DFT results

formula  method  remark  reaction energy without zero-point or thermal corrections [eV]  reaction free energy at 200 °C with each gas at 1 bar [eV]  reaction free energy at 300 °C with each gas at 1 bar [eV]  reaction free energy at 400 °C with each gas at 1 bar [eV]
the reaction Mo(C6H6)(CO)3(g) + 6 HCOOH(g) → Mo(s) + 15 CO(g) + 9 H2(g)  optB88-vdW//rev-vdW-DF2  this method missed its lab check, putting depositions too far uphill  16.14  2.14  -0.25  -2.64